HSE06 gives a neutral V vacancy (next to 3 C and 3 N) in Nb3V2C2N3 in P3m1 (40-atom cell, from the pure elements) (remark: doubtful: it includes the strain energy of another functional's geometry) a defect formation energy of 4.4 eV.
HSE06 gives Be8Se5O3 in Cm a median energy of optical transitions of 8.171 eV.
optB86b-vdW predicts that Ni substituting for In in rock-salt InP in Fm-3m (1 in 16) has an electronic density of states near the Fermi level (within about 0.4 eV) of 0.466 states/eV per atom.
r2SCAN predicts that the (110) surface of Ca2Hf3O8 in C2/m (5.5 Å film) has a surface energy σ of 1.3 J/m2.
HSE06 gives a (010)-oriented surface of ordered Mg₀.₅Cd₀.₅Se₀.₅Te₀.₅ in Cc (d_slab = 4.4 Å) a surface energy σ of 0.3 J/m2.
HSE06 gives a (010)-oriented surface of PbSnSTe in P2₁/m (d_slab = 4.3 Å) a surface energy σ of 0.1 J/m2.
PBEsol gives substitutional Ni on the Fe site (site 4 of 5) in Fe₅Co₃B₄ in Cm (1-in-15 replacement) an energy of substitution of 0.3 eV.
HSE06 gives a neutral P interstitial in In3N2P in Cc (36-atom cell) a theoretical largest eigenvalue gap in the neighborhood of the Fermi level of 0.353 eV and a theoretical highest occupied to lowest unoccupied eigenvalue gap of 0.000 eV.